bulk body-centred tetragonal (P42/mnm) AlN was studied in r2SCAN on r2SCAN+rVV10 geometries (remark: not checked against measurements), where its energy above the bulk wurtzite phase (P63mc) equals 63.7 meV per cation.